Computed values

- 4H-SiC, Cl_C–Al_Si center, 4H polytype, charge +1, spin 1/2, on the hexagonal site of C and the hexagonal site of Si, about Cs symmetry, nucleus: Cl with 3 Si at 2.24 to 2.48 Å and 1 Al at 2.30 Å, part of the defect, 2.48 Å from the atom with the most spin: r2SCAN on HSE06 geometries (remark: the isotropic part lacks core polarization; in a test radical the isotropic part was over 25% off the all-electron value) isotropic part of the ³⁵Cl hyperfine interaction 65.4 MHz, b(³⁵Cl) (with A∥ = a + 2b) 1.84 MHz
- α-Al2O3 (space group R-3c), Cl on O's site next to Zn on Al's site, charge +1, spin 1/2, about C1 symmetry, nucleus: Cl with 3 Al at 2.14 to 2.25 Å and 1 Zn at 2.41 Å, part of the defect, 2.7 Å from the atom with the most spin: HSE06 (remark: the isotropic part lacks core polarization; in a test radical the isotropic part was over 25% off the all-electron value) isotropic part of the ³⁵Cl hyperfine interaction 0.92 MHz, b(³⁵Cl) (with A∥ = a + 2b) 2.17 MHz
- m-ZrO2, La_Zr–Cl_O center, charge +1, spin 1/2, on the O site with 3 Zr at a mean 2.09 Å, about C1 symmetry, nucleus: Cl with 2 O at 2.35 to 2.68 Å, 3 Zr at 2.49 to 2.97 Å and 1 La at 2.84 Å, part of the defect, 2.35 Å from the atom with the most spin: HSE06 (remark: this charge is never the stable one; the isotropic part lacks core polarization; in a test radical the isotropic part was over 25% off the all-electron value) isotropic part of the ³⁵Cl hyperfine interaction 70.9 MHz, b(³⁵Cl) (with A∥ = a + 2b) 28.0 MHz